Simulation summary

At the PBEsol level, Zr4CuP (P4/mcc, #124) shows a formation energy of -0.63 eV per atom.
At the r2SCAN+rVV10 level, BaGa3Sn (I4mm, #107) shows a formation energy of -0.49 eV per atom.
At the r2SCAN+rVV10 level, Cu2InTe3 (Cc, #9) shows a formation energy of -0.24 eV per atom.
At the r2SCAN level, MoOs2 (C2/m, #12) shows a formation energy of 0.00 eV per atom.
At the r2SCAN level, Fe4Zn5 (I4/mmm, #139) shows a formation energy of -0.01 eV per atom.
According to HSE06, CaDy2S4 (I-42d) has a formation energy of -2.29 eV per atom.
At the r2SCAN+rVV10 level, YPO4 (P21/c) shows a formation energy of -3.33 eV per atom.
At the r2SCAN level, Ti5VC3 (C2/m, #12) shows a formation energy of -0.70 eV per atom.